DFT results

Crystal & Space group & Theory & Result & experimental value \\
\hline
orthorhombic FeAsP & Pmn21, orthorhombic & DFT-r2SCAN & index of refraction for a-polarized light 4.315; refractive index nb (E ∥ b) 4.484; refractive index for light polarized along the c axis 4.711 & - \\
trigonal Ga3Ca3SbSi2O14 & P321, trigonal & DFT-r2SCAN & n (E ⊥ c) 1.762; refractive index for light polarized along the c axis 1.790 & - \\
ZnBeTe2 & Pmc21 & DFT-r2SCAN & index of refraction for a-polarized light 2.676; refractive index nb (E ∥ b) 2.697; refractive index for light polarized along the c axis 2.723 & - \\
tetragonal In2MgTe4 & P-42m, tetragonal & DFT-r2SCAN & n (E ⊥ c) 2.787; refractive index for light polarized along the c axis 2.740 & - \\
minyulite (KAl2(PO4)2F·4H2O) & - & DFT-r2SCAN & index of refraction for a-polarized light 1.541; refractive index nb (E ∥ b) 1.545; refractive index for light polarized along the c axis 1.533 & refractive index = 1.53 (orthorhombic, at 589 nm, middle principal value) \\
orthorhombic Sc6Ba5O14 & Cmc21, orthorhombic & DFT-r2SCAN & index of refraction for a-polarized light 1.860; refractive index nb (E ∥ b) 1.852; refractive index for light polarized along the c axis 1.846 & - \\
monoclinic Be2MgTe3 & Cc, monoclinic & DFT-r2SCAN & n for E ∥ (θ = 37° from z, φ = 180° from x) 2.501; refractive index nb (E ∥ b) 2.507; n for E ∥ (θ = 53° from z, φ = 0° from x) 2.511 & - \\
C5H4MgN2O5 & P21 & DFT-r2SCAN & refractive index nb (E ∥ b) 1.500; n for E ∥ (θ = 17° from z, φ = 0° from x) 1.663; n for E ∥ (θ = 73° from z, φ = 180° from x) 1.760 & - \\
hexagonal LiTcO4·3H2O & P63mc, hexagonal & r2SCAN and r2SCAN+rVV10 & n (E ⊥ c) 1.684; refractive index for light polarized along the c axis 1.615 & - \\
monoclinic Ca4LuO10B3 & Cm, monoclinic & DFT-r2SCAN & n for E ∥ (θ = 27° from z, φ = 180° from x) 1.720; refractive index nb (E ∥ b) 1.752; n for E ∥ (θ = 63° from z, φ = 0° from x) 1.758 & - \\
hexagonal Al2BaO4 & P63, hexagonal & DFT-r2SCAN & n (E ⊥ c) 1.691; refractive index for light polarized along the c axis 1.692 & - \\
monoclinic TbTlP2Se6 & P21, monoclinic & r2SCAN and r2SCAN+rVV10 & refractive index nb (E ∥ b) 2.728; n for E ∥ (θ = 61° from z, φ = 180° from x) 2.728; n for E ∥ (θ = 29° from z, φ = 0° from x) 2.771 & - \\
trigonal MoW2Te6 & P3m1, trigonal & r2SCAN and r2SCAN+rVV10 & n (E ⊥ c) 4.165; refractive index for light polarized along the c axis 2.606 & - \\
Ag5PS4Cl2 & Amm2 & DFT-r2SCAN & index of refraction for a-polarized light 2.362; refractive index nb (E ∥ b) 2.463; refractive index for light polarized along the c axis 2.337 & - \\
monoclinic Al2Sr2SiO7 & P21, monoclinic & DFT-r2SCAN & n for E ∥ (θ = 46° from z, φ = 180° from x) 1.671; refractive index nb (E ∥ b) 1.672; n for E ∥ (θ = 44° from z, φ = 0° from x) 1.673 & - \\
Na2TiF6 & P321 & DFT-r2SCAN & n (E ⊥ c) 1.440; refractive index for light polarized along the c axis 1.428 & refractive index = 1.419 (hexagonal, at 589 nm, in the basal plane), refractive index = 1.412 (hexagonal, at 589 nm, along c) \\
trigonal MoWZrO8 & P3m1, trigonal & DFT-r2SCAN & n (E ⊥ c) 1.998; refractive index for light polarized along the c axis 1.850 & - \\
rhombohedral SnBi2BaS6 & R3, rhombohedral & DFT-r2SCAN & n (E ⊥ c) 3.073; refractive index for light polarized along the c axis 3.064 & - \\
rhombohedral AlIn2ScO6 & R3, rhombohedral & DFT-r2SCAN & n (E ⊥ c) 2.055; refractive index for light polarized along the c axis 1.990 & - \\
Al2Si2O5(OH)4 & P1 & r2SCAN and r2SCAN+rVV10 & n for E ∥ (θ = 87° from z, φ = −148° from x) 1.564; n for E ∥ (θ = 82° from z, φ = −58° from x) 1.570; n for E ∥ (θ = 9° from z, φ = 100° from x) 1.579 & - \\
tetragonal MgCa2Si2O7 & P-421m, tetragonal & DFT-r2SCAN & n (E ⊥ c) 1.656; refractive index for light polarized along the c axis 1.664 & refractive index = 1.632 (åkermanite, single crystal, at 589 nm, in the basal plane, synthetic), refractive index = 1.638 (akermanite, at 589 nm, along c) \\
cobaltite (CoAsS) & - & DFT-r2SCAN & index of refraction for a-polarized light 4.312; refractive index nb (E ∥ b) 4.291; refractive index for light polarized along the c axis 4.314 & - \\
BaAsSe2 & C2 & r2SCAN and r2SCAN+rVV10 & n for E ∥ (θ = 5° from z, φ = 0° from x) 2.408; refractive index nb (E ∥ b) 2.448; n for E ∥ (θ = 85° from z, φ = 180° from x) 3.049 & - \\
Cd4TeSeS2 & I-42m & DFT-r2SCAN & n (E ⊥ c) 2.521; refractive index for light polarized along the c axis 2.515 & - \\